Computed values

ScIrZn intermetallic [P-62m, No. 189]
functional: r²SCAN
400–700 nm absorption cross section per volume of a sphere in water in the small-particle limit: 14 μm²/μm³
700–1350 nm absorption cross section per volume of a sphere in water in the small-particle limit: 4.3 μm²/μm³

MgAuGa intermetallic [Pnma, No. 62]
functional: r²SCAN
400–700 nm absorption cross section per volume of a sphere in water in the small-particle limit: 15 μm²/μm³
700–1350 nm absorption cross section per volume of a sphere in water in the small-particle limit: 3.3 μm²/μm³

CaNbRu2 intermetallic [P4/mmm, No. 123]
functional: r²SCAN
400–700 nm absorption cross section per volume of a sphere in water in the small-particle limit: 12 μm²/μm³
700–1350 nm absorption cross section per volume of a sphere in water in the small-particle limit: 5.3 μm²/μm³

Pd3Cu3Au2 intermetallic [Pmmm, No. 47]
functional: r²SCAN
400–700 nm absorption cross section per volume of a sphere in water in the small-particle limit: 21 μm²/μm³
700–1350 nm absorption cross section per volume of a sphere in water in the small-particle limit: 5.0 μm²/μm³

Ti4Te5S [C2/m]
functional: r²SCAN
400–700 nm absorption cross section per volume of a sphere in water in the small-particle limit: 16 μm²/μm³
700–1350 nm absorption cross section per volume of a sphere in water in the small-particle limit: 5.4 μm²/μm³

SrLa2MgRh intermetallic [P4/mmm, No. 123]
functional: r²SCAN
400–700 nm absorption cross section per volume of a sphere in water in the small-particle limit: 28 μm²/μm³
700–1350 nm absorption cross section per volume of a sphere in water in the small-particle limit: 6.6 μm²/μm³

TiW intermetallic [Pmmn, No. 59]
functional: r²SCAN
400–700 nm absorption cross section per volume of a sphere in water in the small-particle limit: 12 μm²/μm³
700–1350 nm absorption cross section per volume of a sphere in water in the small-particle limit: 4.4 μm²/μm³

AgIn6Sn intermetallic [P-1, No. 2]
functional: r²SCAN
400–700 nm absorption cross section per volume of a sphere in water in the small-particle limit: 8.5 μm²/μm³
700–1350 nm absorption cross section per volume of a sphere in water in the small-particle limit: 1.7 μm²/μm³

YAu2Sn intermetallic [P63/mmc, No. 194]
functional: r²SCAN
400–700 nm absorption cross section per volume of a sphere in water in the small-particle limit: 15 μm²/μm³
700–1350 nm absorption cross section per volume of a sphere in water in the small-particle limit: 7.6 μm²/μm³

Ta2NbC3 (tantalum niobium carbide) [Immm, No. 71]
functional: r²SCAN
400–700 nm absorption cross section per volume of a sphere in water in the small-particle limit: 26 μm²/μm³
700–1350 nm absorption cross section per volume of a sphere in water in the small-particle limit: 4.1 μm²/μm³

Ca3Ni4Ge2 [C2/m]
functional: r²SCAN
400–700 nm absorption cross section per volume of a sphere in water in the small-particle limit: 24 μm²/μm³
700–1350 nm absorption cross section per volume of a sphere in water in the small-particle limit: 5.5 μm²/μm³

Y2Zn3Al intermetallic [Fmmm, No. 69]
functional: r²SCAN
400–700 nm absorption cross section per volume of a sphere in water in the small-particle limit: 25 μm²/μm³
700–1350 nm absorption cross section per volume of a sphere in water in the small-particle limit: 6.6 μm²/μm³

Mn2FeRu intermetallic [F-43m, No. 216]
functional: r²SCAN
400–700 nm absorption cross section per volume of a sphere in water in the small-particle limit: 12 μm²/μm³
700–1350 nm absorption cross section per volume of a sphere in water in the small-particle limit: 3.6 μm²/μm³

Ag6AlSb (silver aluminum antimonide) [P4/mmm, No. 123]
functional: r²SCAN
400–700 nm absorption cross section per volume of a sphere in water in the small-particle limit: 19 μm²/μm³
700–1350 nm absorption cross section per volume of a sphere in water in the small-particle limit: 3.1 μm²/μm³

PdAu3 intermetallic [I4/mmm, No. 139]
functional: r²SCAN
400–700 nm absorption cross section per volume of a sphere in water in the small-particle limit: 22 μm²/μm³
700–1350 nm absorption cross section per volume of a sphere in water in the small-particle limit: 5.6 μm²/μm³

Mn2Ge (manganese germanide) [P-62m, No. 189]
functional: r²SCAN
400–700 nm absorption cross section per volume of a sphere in water in the small-particle limit: 17 μm²/μm³
700–1350 nm absorption cross section per volume of a sphere in water in the small-particle limit: 4.5 μm²/μm³

Sr3Pd2Ag7 intermetallic [R-3m, No. 166]
functional: r²SCAN
400–700 nm absorption cross section per volume of a sphere in water in the small-particle limit: 35 μm²/μm³
700–1350 nm absorption cross section per volume of a sphere in water in the small-particle limit: 4.7 μm²/μm³

MgCo3B2 (magnesium cobalt boride) [P6/mmm, No. 191]
functional: r²SCAN
400–700 nm absorption cross section per volume of a sphere in water in the small-particle limit: 20 μm²/μm³
700–1350 nm absorption cross section per volume of a sphere in water in the small-particle limit: 6.0 μm²/μm³

Sc4RhPd2In intermetallic [R-3m, No. 166]
functional: r²SCAN
400–700 nm absorption cross section per volume of a sphere in water in the small-particle limit: 23 μm²/μm³
700–1350 nm absorption cross section per volume of a sphere in water in the small-particle limit: 7.8 μm²/μm³

BaPd4In6 intermetallic [P-6m2, No. 187]
functional: r²SCAN
400–700 nm absorption cross section per volume of a sphere in water in the small-particle limit: 24 μm²/μm³
700–1350 nm absorption cross section per volume of a sphere in water in the small-particle limit: 3.7 μm²/μm³

TaRuIrZn intermetallic [F-43m, No. 216]
functional: r²SCAN
400–700 nm absorption cross section per volume of a sphere in water in the small-particle limit: 6.7 μm²/μm³
700–1350 nm absorption cross section per volume of a sphere in water in the small-particle limit: 2.3 μm²/μm³

BaCuAl [Pnma]
functional: r²SCAN
400–700 nm absorption cross section per volume of a sphere in water in the small-particle limit: 16 μm²/μm³
700–1350 nm absorption cross section per volume of a sphere in water in the small-particle limit: 4.2 μm²/μm³

Rh2Zn2Ga intermetallic [P4/mbm, No. 127]
functional: r²SCAN
400–700 nm absorption cross section per volume of a sphere in water in the small-particle limit: 19 μm²/μm³
700–1350 nm absorption cross section per volume of a sphere in water in the small-particle limit: 3.1 μm²/μm³

LaPt2AuSi (lanthanum platinum gold silicide) [P4/nmm, No. 129]
functional: r²SCAN
400–700 nm absorption cross section per volume of a sphere in water in the small-particle limit: 18 μm²/μm³
700–1350 nm absorption cross section per volume of a sphere in water in the small-particle limit: 7.5 μm²/μm³